| Compound | Case | Method | Remark | NN distance around Na [Å] |
|---|---|---|---|---|
| added Na atom in a-HfO₂ | charge state q = +1, lowest-energy site per supercell, averaged over supercells | r2SCAN meta-GGA | this method missed its lab check; a learned potential made the glass | 2.22 |